Simulation summary

optB86b-vdW run on AbC AbC-stacked HfSSe/HfSe₂ heterobilayer with HfSSe on top, ordered Se-Hf-S from the bottom, registry given bottom first, anions in caps, strained to a shared lattice constant a (remark: not checked against measurements) finished: valence band maximum relative to the vacuum above = -5.516 eV, conduction band minimum relative to the vacuum above = -5.168 eV
LDA run on parallel AbC AbbA stacking of a GaSe-prototype InS layer on a ZrSe₂ layer, registry given bottom first, anions in caps, strained to a shared lattice constant a (remark: not checked against measurements) finished: valence band maximum relative to the vacuum above = -5.824 eV, conduction band minimum relative to the vacuum above = -5.425 eV
LDA run on 1L Ga₂SSe₂ (α-In₂Se₃ prototype, bottom→top Se-Ga-S-Ga-Se), relaxed from a polar seed structure with metal-anion tetrahedra below and octahedra above (remark: not checked against measurements) finished: valence band maximum relative to the vacuum above = -6.368 eV, conduction band minimum relative to the vacuum above = -5.056 eV
LDA run on BP on WSSe (Se-W-S from the bottom) in AbA Ba stacking, registry given bottom first, anions in caps, strained to a shared lattice constant a (remark: not checked against measurements) finished: valence band maximum relative to the vacuum above = -5.354 eV, conduction band minimum relative to the vacuum above = -4.496 eV
LDA run on bilayer of GaSe-type Ga2SeTe (Te-Ga-Ga-Se from the bottom) on SnSe2 in AbC BaaB stacking, registry given bottom first, anions in caps, strained to a shared lattice constant a (remark: not checked against measurements; rough, as the gap is nearly or fully closed) finished: valence band maximum relative to the vacuum above = -5.318 eV, conduction band minimum relative to the vacuum above = -5.468 eV
optB86b-vdW run on CdI₂-type ZnCl₂ layer stacked antiparallel on HfS₂ in the AbC BaC configuration, registry given bottom first, anions in caps, strained to a shared lattice constant a (remark: not checked against measurements) finished: valence band maximum relative to the vacuum above = -6.362 eV, conduction band minimum relative to the vacuum above = -5.290 eV
optB86b-vdW run on a bilayer of ZrSSe (Se-Zr-S from the bottom) on SnS2 in AbC AcB stacking, sites lettered from the bottom, anions in capitals, strained to a common lattice (remark: not checked against measurements) finished: valence band maximum relative to the vacuum above = -5.901 eV, conduction band minimum relative to the vacuum above = -5.417 eV
HSE06 on r²SCAN+rVV10 geometries run on bilayer of H-MoSeTe (Te-Mo-Se from the bottom) on H-MoSeTe (Se-Mo-Te from the bottom) in AbA BcB stacking, stacking sequence read from the bottom up, capital letters denote anions (remark: not checked against measurements) finished: valence band maximum relative to the vacuum above (at K) = -5.909 eV, share of the valence band maximum on layer 1 from the bottom = 1 %, share of the valence band maximum on layer 2 from the bottom = 99 %, conduction band minimum relative to the vacuum above (at 0.58 of the way from Γ to K) = -4.260 eV, share of the conduction band minimum on layer 1 from the bottom = 57 %, share of the conduction band minimum on layer 2 from the bottom = 43 %
GGA-PBEsol run on single-layer GaInSe₂Te with the α-In₂Se₃ structure, layer sequence Se–Ga–Te–In–Se from the bottom, reversed form, fourfold metal above, in the cell of the polar form with fourfold metal below (remark: not checked against measurements) finished: valence band maximum relative to the vacuum above = -4.594 eV, conduction band minimum relative to the vacuum above = -4.411 eV
r²SCAN+rVV10 run on bilayer of GaSe-type GaInTe2 (Te-Ga-In-Te from the bottom) in AbbA BaaB stacking, stacking sequence read from the bottom up, capital letters denote anions (remark: not checked against measurements) finished: valence band maximum relative to the vacuum above (at 0.12 of the way from Γ to K) = -5.359 eV, share of the valence band maximum on layer 1 from the bottom = 42 %, share of the valence band maximum on layer 2 from the bottom = 58 %, conduction band minimum relative to the vacuum above (at M) = -4.211 eV, share of the conduction band minimum on layer 1 from the bottom = 59 %, share of the conduction band minimum on layer 2 from the bottom = 41 %
PBEsol with spin-orbit coupling run on single-layer AlInS₂Se with the α-In₂Se₃ structure, layer sequence S–Al–Se–In–S from the bottom, relaxed from a polar seed structure with metal-anion tetrahedra below and octahedra above (remark: not checked against measurements; another form is lower than the polar one) finished: valence band maximum relative to the vacuum above (at Γ) = -6.304 eV, conduction band minimum relative to the vacuum above (at Γ) = -5.371 eV
rev-vdW-DF2 with spin-orbit coupling run on bilayer of GaSe-type Ga2SSe (Se-Ga-Ga-S from the bottom) on GaS in AbbA CaaC stacking, registry given bottom first, anions in caps, strained to a shared lattice constant a (remark: not checked against measurements) finished: valence band maximum relative to the vacuum above (at 0.17 of the way from Γ to K) = -6.159 eV, share of the valence band maximum on layer 1 from the bottom = 37 %, share of the valence band maximum on layer 2 from the bottom = 63 %, conduction band minimum relative to the vacuum above (at Γ) = -4.441 eV, share of the conduction band minimum on layer 1 from the bottom = 83 %, share of the conduction band minimum on layer 2 from the bottom = 17 %
HSE06 on r²SCAN+rVV10 geometries run on Janus monolayer of SnS-type SiGeTe₂ with the SiTe half above and the GeTe half below, structure relaxed starting from a polar configuration (remark: not checked against measurements; another form is lower than the polar one) finished: valence band maximum relative to the vacuum above (at 0.75 of the way from Γ to X) = -4.196 eV, conduction band minimum relative to the vacuum above (at 0.85 of the way from Γ to Y) = -3.300 eV
rev-vdW-DF2 with spin-orbit coupling run on single ZrS₂ sheet on a polar monolayer Al₂Se₃ substrate of the α-In₂Se₃ structure type, 1x1 on 1x1, misfit strain in the polar layer, its P away from ZrS₂, 6-coordinate side at the interface (remark: not checked against measurements) finished: valence band maximum relative to the vacuum above (at Γ) = -6.351 eV, share of the valence band maximum on layer 1 from the bottom = 97 %, share of the valence band maximum on layer 2 from the bottom = 3 %, conduction band minimum relative to the vacuum above (at M) = -5.517 eV, share of the conduction band minimum on layer 1 from the bottom = 3 %, share of the conduction band minimum on layer 2 from the bottom = 97 %
rev-vdW-DF2 run on stack of two WSSe monolayers with opposing dipoles (S-W-Se/Se-W-S) in the AbA BcB arrangement, ε_xx = ε_yy = +4%, atomic planes listed from the bottom, A/B/C for anions and a/b/c for cations (remark: not checked against measurements) finished: valence band maximum relative to the vacuum above = -5.670 eV, conduction band minimum relative to the vacuum above = -4.913 eV